Simulation summary

ωB97M-V//ωB97X-D3(BJ) gives the gas-phase dissociative electron attachment e⁻ + SiF3(iPr-amd) → SiF2(iPr-amd) + F⁻ (iPr-amd: N,N'-diisopropylacetamidinato) (remark: not checked against measurements) a thermochemical threshold E_th(0 K) of 3.63 eV.

CCSD(T)//ωB97X-D3(BJ) predicts that the gas-phase dissociative ionization e⁻ + AsH(NEtMe)2 → AsH(NEtMe) + NEtMe⁺ (rearranged) + 2 e⁻ (remark: not checked against measurements) has a thermochemical threshold E_th(0 K) of 7.58 eV.

PBE0-D3(BJ)//ωB97X-D3(BJ) predicts that the gas-phase dissociative ionization e⁻ + GeH2(NMe2) → GeH2 + NMe2⁺ (rearranged) + 2 e⁻ (remark: not checked against measurements) has a thermochemical threshold E_th(0 K) of 8.01 eV.

B2GP-PLYP-D3(BJ)//ωB97X-D3(BJ) gives the gas-phase dissociative electron attachment e⁻ + CrCpF → CrCp + F⁻ (remark: not checked against measurements) a thermochemical threshold E_th(0 K) of 2.25 eV.

ωB97M-V//ωB97X-D3(BJ) gives the gas-phase dissociative ionization e⁻ + ScCl2(NEt2) → ScCl(NEt2) + Cl⁺ + 2 e⁻ (remark: not checked against measurements) a thermochemical threshold E_th(0 K) of 18.29 eV.

PBE0-D3(BJ)//ωB97X-D3(BJ) gives the gas-phase dissociative electron attachment e⁻ + IrCp(vtms) → Ir(vtms)⁻ + Cp (vtms: vinyltrimethylsilane) (remark: not checked against measurements) a thermochemical threshold E_th(0 K) of 3.41 eV.

ωB97M-V//ωB97X-D3(BJ) predicts that the gas-phase ion-pair formation e⁻ + GeCl3(SMe) → GeCl3⁻ + SMe⁺ (rearranged) + e⁻ (remark: not checked against measurements) has a thermochemical threshold E_th(0 K) of 7.01 eV.

B2GP-PLYP-D3(BJ)//ωB97X-D3(BJ) gives the gas-phase ion-pair formation e⁻ + Sc(NH2)(NEtMe)2 → Sc(NEtMe)2⁺ (rearranged) + NH2⁻ + e⁻ (remark: not checked against measurements) a thermochemical threshold E_th(0 K) of 8.47 eV.

CCSD(T)//ωB97X-D3(BJ) predicts that gas-phase TiCl3⁺ production via e⁻ + TiCl3(NCO) → TiCl3⁺ + NCO + 2e⁻ (remark: not checked against measurements; some of this molecule's thresholds have a large triples correction) has a thermochemical threshold E_th(0 K) of 13.05 eV.

CCSD(T)//ωB97X-D3(BJ) predicts that the gas-phase ion-pair dissociation e⁻ + WCl2Br3 → WCl2Br2⁺ + Br⁻ + e⁻ (remark: not checked against measurements; some of this molecule's thresholds have a large triples correction) has a thermochemical threshold E_th(0 K) of 6.74 eV.

PBE0-D3(BJ)//ωB97X-D3(BJ) predicts that the gas-phase ion-pair formation e⁻ + YH(NMe2)2 → Y(NMe2)2⁺ + H⁻ + e⁻ (remark: not checked against measurements) has a thermochemical threshold E_th(0 K) of 7.50 eV.

PBE0-D3(BJ)//ωB97X-D3(BJ) predicts that the gas-phase ion-pair formation e⁻ + Zr(NMe2)(OH) → Zr(OH)⁻ + NMe2⁺ (rearranged) + e⁻ (remark: not checked against measurements; a ground state's spin is unsure) has a thermochemical threshold E_th(0 K) of 9.06 eV.

r²SCAN-D4//ωB97X-D3(BJ) gives the gas-phase dissociative ionization e⁻ + Co(acac)(C2H4) → Co(C2H4) + acac⁺ (rearranged) + 2 e⁻ (acac: acetylacetonato) (remark: not checked against measurements; a ground state's spin is unsure) a thermochemical threshold E_th(0 K) of 13.19 eV.

ωB97M-V//ωB97X-D3(BJ) predicts that the appearance of Cl⁺ from gaseous GaCl2(NiPr2) under electron impact (co-products: GaCl(NiPr2) + 2 e⁻) (remark: not checked against measurements) has a thermochemical threshold E_th(0 K) of 17.35 eV.

CCSD(T)//ωB97X-D3(BJ) predicts that the gas-phase dissociative electron attachment e⁻ + InPhCl2 → InPhCl + Cl⁻ (remark: not checked against measurements) has a thermochemical threshold E_th(0 K) of 0.43 eV.

CCSD(T)//ωB97X-D3(BJ) gives the electron-induced ion-pair dissociation of gaseous Fe(CO)3(OH2) into H2O⁺ and Fe(CO)3⁻ (remark: not checked against measurements; some of this molecule's thresholds have a large triples correction; spin-contaminated; a ground state's spin is unsure) a thermochemical threshold E_th(0 K) of 11.69 eV.

B2GP-PLYP-D3(BJ)//ωB97X-D3(BJ) gives the gas-phase dissociative ionization e⁻ + Pt(CO)2(NMe3) → Pt(CO)2 + NMe3⁺ + 2 e⁻ (remark: not checked against measurements) a thermochemical threshold E_th(0 K) of 8.47 eV.

r²SCAN-D4//ωB97X-D3(BJ) gives the gas-phase dissociative electron attachment e⁻ + Y(NMe2)3 → Y(NMe2)2 + NMe2⁻ (remark: not checked against measurements) a thermochemical threshold E_th(0 K) of 2.87 eV.